{"compound": "Au3 Nb1 Te4", "space_group": "P-43m", "system": "substitutional Se impurity at the Te site, site fraction 1/16", "method": "DFT-PBEsol", "calculated max. energy gap near EF [eV]": 0.977, "calculated highest occupied to lowest unoccupied eigenvalue gap [eV]": 0.977}